First-principles data

formula; system; functional; remark; initial-state ΔBE(Zn 1s) vs. the Zn mean in the defect-free film [eV]; initial-state Zn 1s core-level shift (CLS) from the same atom's binding energy in the pristine structure [eV]
a-InGaZnO4 model prepared by cooling at 3 K/ps; "Zn atom (bonded to 4 O; 2.42 Å from the defect) at interstitial H (charge +1; as a hydroxyl; nearest metals Zn at 2.4 Å, Zn at 2.5 Å, In at 2.6 Å, In at 2.8 Å and Ga at 3.3 Å)"; DFT (r2SCAN); "not checked against measurements; a learned potential made the glass; without the cell's charged background, about 0.2 eV higher per unit of positive charge; with the core hole its sign may differ"; 0.49; 0.15